Compound	Symmetry	Case	Theory	Remark	Surface energy σ [J m⁻²]
Sc3Ga4	Immm, no. 71	(010) surface	r²SCAN	-	1.33
KCaAl2F9	C2221, no. 20	(111) surface	r²SCAN	perhaps lowered by a distortion	0.72
FeNi4Zn3	P4/mmm, no. 123	(103) surface	r²SCAN	-	1.88
ZrCuSi2	P4/nmm, no. 129	(111) surface	r²SCAN	-	1.53
CaEuAgSi3	Fmmm, no. 69	(110) surface	r²SCAN	-	0.98
Heusler Fe2MnSi	-	(110) surface	r²SCAN	-	2.29
ZrSi2O6	C2/c	(100) surface	r²SCAN	-	1.04
BaGeS3	P21/c, no. 14	(100) surface	r2SCAN+rVV10	-	0.37
ZrNiGa	P-62m	(20-21) surface, no spin	r²SCAN	-	2.03
GaGeO3	P-31m, no. 162	(2-1-11) surface	r²SCAN	perhaps lowered by a distortion	1.20
Zr2Nb2C3	C2/m, no. 12	(201) surface	r²SCAN	-	2.36
Cu3SiTe4	I-42m, no. 121	(001) surface	r2SCAN+rVV10	-	0.50
LiPd4Cd8	I4/mmm	(100) surface	r²SCAN	-	0.85
cubic indium digermanate	-	(111) surface	r²SCAN	may be polar	1.65
Mn3FeSi4	R3, no. 146	(0001) surface	r²SCAN	-	2.06
Hf2TiN2	C2/m, no. 12	(010) surface	r²SCAN	-	1.77